First-principles data

DFT (r2SCAN) run on TiTaAuC (titanium tantalum gold carbide) (space group #160) finished: unscreened plasma energy of free electrons = 2.41 eV, least unscreened plasma energy over polarisations = 1.65 eV, lowest plasmon = 14.04 eV, plasmonic quality −ε1/ε2 at 633 nm = 0.11, sunlight absorbed by an opaque piece = 41 %, daylight through a 10 nm film = 29 %
r2SCAN+rVV10 run on NaBa3NbS6 (sodium barium niobium sulfide) (space group #167) finished: nearest neighbours (Nb–S) = 2.48 Å, nearest neighbours (Na–S) = 2.88 Å, nearest neighbours (Ba–S) = 3.16 Å
DFT (r2SCAN) run on Sc3Pt3Zn2 (space group P63/mcm) finished: nearest neighbours (Zn–Zn) = 2.63 Å, nearest neighbours (Sc–Pt) = 2.71 Å
DFT (r2SCAN) run on La3Au2Zn (space group P4/mmm) finished: width of hyperbolic range = 0.00 eV, mean interband ε2 from 800 to 2500 nm = 36
DFT (r2SCAN) run on Ra2CmOsO6 (space group Fm-3m) finished: net moment = 4 μB per formula unit, magnetisation = 0.30 T
DFT (r2SCAN) run on Ni4PdAu (space group F-43m) finished: absorption of a small sphere in water (400 to 700 nm) = 17 μm²/μm³, absorption of a small sphere in water (700 to 1350 nm) = 4.2 μm²/μm³
hybrid DFT (HSE06) run on Sr2Ca2Co3FeO12 (space group Pm) finished: sizes of the largest moments within atomic spheres (Fe) = 3.44 μB, sizes of the largest moments within atomic spheres (Co) = 2.63 μB, sizes of the largest moments within atomic spheres (O) = 0.21 μB
DFT (r2SCAN) run on LiCuGa2Se4 (lithium copper gallium selenide) (space group #121) finished: electron effective mass = 0.17 m_e
DFT (r2SCAN) run on Sr2Mg3Ga2 (space group C2/m) finished: mean Bader charge (Sr) = 1.26 e, mean Bader charge (Mg) = 0.93 e, mean Bader charge (Ga) = -2.65 e
DFT (r2SCAN) run on La2CuAgSi2 (lanthanum copper silver silicide) (space group #187) finished: absorption of a small sphere in water (400 to 700 nm) = 16 μm²/μm³, absorption of a small sphere in water (700 to 1350 nm) = 5.3 μm²/μm³
DFT (r2SCAN) run on NaCoMnSe3 (space group P21/m) finished: calculated least direct gap = 0.62 eV
r2SCAN+rVV10 run on SbSc5Te5 (space group #12) finished: elastic constant (C11) = 114 GPa, elastic constant (C12) = 18.3 GPa, elastic constant (C13) = 35.3 GPa, elastic constant (C22) = 149 GPa, elastic constant (C23) = 18.8 GPa, elastic constant (C33) = 115 GPa
r2SCAN shifted to the HSE06 gap run on Y2MoO6 (yttrium molybdenum oxide) (space group #136) finished: onset of direct absorption at 1 per μm = 3.66 eV, calculated onset above band gap = 0.39 eV, onset of direct absorption at 10 per μm = 3.81 eV, direct absorption at 589 nm = 0.00 per μm, efficiency of an ideal solar cell 0.5 μm thick by direct absorption = 0.8 %
DFT (r2SCAN) run on BaGa2O4 (space group Cmc21) finished: shear modulus = 37.3 GPa, Young's modulus = 96.9 GPa, Poisson ratio = 0.30, density = 5.29 g/cm³, hydrostatic bulk modulus = 77.3 GPa, universal anisotropy index = 0.21
DFT (r2SCAN) run on Sr2Bi3V3O14 (space group P-1) finished: distance to the next valence band = 0.03 eV
DFT (r2SCAN) run on Ti-W-Cr compound TiWCr2 (space group #225) finished: magnetisation = 0.37 T, spin polarisation at Fermi level = -74 %